First-principles data

[PBEsol on HSE06 geometries] low quartz (silicon dioxide), nearest-neighbor Hf(Si)–Ge(Si) pair, charge -1, spin 1/2, about C1 symmetry, nucleus: Hf with 5 O at 1.92 to 2.55 Å, part of the defect, 3.14 Å from the atom with the most spin (remark: a lower, rearranged state exists; the isotropic part lacks core polarization): isotropic ¹⁷⁷Hf hyperfine coupling a = 7.18 MHz, axial ¹⁷⁷Hf hyperfine coupling b (A∥ = a + 2b) = 0.31 MHz
[PBEsol ΔSCF on r2SCAN+rVV10 geometries] bare TiSi2 (001) substrate (C54 phase), surface Ti atom (bonded to 8 Si, and to Si of the adsorbate; level with the adsorbate-free surface's top heavy atom; one of 2 alike) beside reacted SiI4 (split into Si (on Si and Ti) and 4 × I (on Ti)), adsorbate coverage of 0.64 per nm² (remark: its lab check passed, but had no case like this; the thin slab distorts; the surface is metastable, as it has a lower form; other products may be lower): core-level Ti 2p3/2 binding-energy shift (relative to the substrate's own line) = 0.52 eV
[RPBE//r2SCAN+rVV10] otherwise clean InN(10-10), reaction H* + H* → H2(g) (recombinative desorption) at two bonded surface atoms (In-H and N-H), 1.61 nm² cell (remark: r2SCAN+rVV10 missed its lab check on barriers): activation barrier = 2.35 eV, reverse barrier (from the adsorbed products) = 0.69 eV
[r2SCAN+rVV10] a single Sb adatom on Au(111): distance to the nearest Au atom (at its lowest site) = 2.64 Å, height above the clean surface's outermost atom (at its lowest site) = 1.93 Å, Bader charge (at its lowest site) = 0.53 e, magnitude of its Hirshfeld spin moment (at its lowest site) = 0.00 μB, energy in the hcp hollow less that in the fcc hollow = 0.161 eV
[DFT (PBEsol)] polar orthorhombic (Pca21) Hf0.5Zr0.5O2 with Se on 6.25% of the anion sites, zero stress, single Hf16Zr16O60Se4 SQS, homogeneous polarization switching via Pbcm, O ions crossing the cation planes (remark: the same calculation in r2SCAN+rVV10 missed its lab check; real films switch at far lower fields): intrinsic coercive field from the path's steepest slope (forward) = 7.9 MV/cm, intrinsic coercive field from the path's steepest slope (backward) = 7.0 MV/cm
[RPBE//r2SCAN+rVV10] α-AlF3 (11-20), reaction AlBr2* + F* → Al vacancy + AlFBr2(g) at a top Al atom (originally bonded to 5 F), periodic surface cell, 1.39 nm² in area (remark: not checked against measurements; a state may be metastable): desorption energy of the etch product = 1.15 eV
[DFT (r2SCAN)] B4 zinc(II) oxide, nearest-neighbor H(i)–Sn(Zn) pair, overall spin moment 1 μB when the defect charge is +2, 0 μB when it is +1 (remark: one charge is never the lowest (negative U); the pair isn't bound at some charges; such values missed their lab check): effective phonon energy (charge +2, along the +2/+1 configuration coordinate) = 24 meV, relaxation energy (charge +1, from the geometry of charge +2) = 0.72 eV, Huang Rhys factor (charge +1, from the geometry of charge +2) = 22, effective phonon energy (charge +1, along the +2/+1 configuration coordinate) = 27 meV, emission width at 0 K (electron capture at charge +2) = 0.38 eV
[harmonic transition-state theory on RPBE//rev-vdW-DF2] Rh(hfac)(CO)2* → Rh(hfac)(CO)* + CO* on Rh(111) + 23.5 B/nm², 1.57 nm² cell, hfac: hexafluoroacetylacetonate (remark: the layer has a lower arrangement that the search missed; the barrier may be too high, as the path starts above the reactants' lowest state; the surface itself rearranges; the search may have missed a lower arrangement of the layer; may be too fast, as any rise to the separated fragments isn't counted): log10 of the reaction probability per collision from the gas (300 °C) = -4.8